DFT results

Q: What does DFT (r2SCAN) give for hexagonal IrMg2Si in P6_3/mmc?
A: The bulk modulus is 117 GPa.

Q: What does DFT (PBEsol) give for tetragonal NbHfC2 in P4/nmm?
A: The density is 10.59 g/cm³, the energy above competing phases is 21 meV/atom and the states at Fermi level is 0.31 per eV per atom.